{"formula": "Si dangling bond backed by C_2O in the interface region of SiO₂ on the 3C-SiC(001) substrate", "case": "0.8 Å into the 3C-SiC from interface 2", "xc": "HSE", "remark": "one site in one model; this method failed its lab check", "vertical level above valence band of 3C-SiC (charge +1 to 0) [eV]": 2.61, "relaxation energy after the vertical transition (charge +1 to 0) [eV]": 0.76, "vertical level above valence band of 3C-SiC (charge 0 to +1) [eV]": 0.89, "relaxation energy after the vertical transition (charge 0 to +1) [eV]": 0.96, "mass-weighted displacement ΔQ between the charge states (+1/0) [amu^½ Å]": 9.0}